FeSi2 (P4/mmm) | vdW-DF3-opt1 | lowest optical phonon at the zone centre (negative if imaginary) 224.2 cm⁻¹
Ta<sub>8</sub>Ni<sub>3</sub>C (P422), at the lattice parameters of Ta<sub>8</sub>Si<sub>3</sub>C | DFT (r2SCAN) (remark: without LO-TO splitting) | top optical phonon 342 cm-1
CdIrF6 (R-3) | DFT (PBEsol) | lowest optical phonon at the zone centre (negative if imaginary) 106.0 cm⁻¹
Li2IrSb (F-43m) | DFT (r2SCAN) | density 9.059 g/cm³ | mean distance to the nearest neighbour 2.692 Å | lattice constant a 6.218 Å | mean distance from the Ir site to its 8 nearest neighbours 2.692 Å
Zr<sub>2</sub>AgIn (Pmmm) | hybrid DFT (HSE06) | energy of formation -0.2 eV/atom
ordered ZnSe<sub>0.75</sub>Te<sub>0.25</sub> (Cm) | DFT (r2SCAN) | volume 24 Å³/atom
Ag2SnGeBr6 (R3) | r2SCAN+SOC (remark: doubtful) | hole mass (harmonic mean over directions) 1.469 m_e
InGa<sub>3</sub>PSb<sub>2</sub>As (Pmm2) | vdW-DF3-opt1 | volume 26 Å³/atom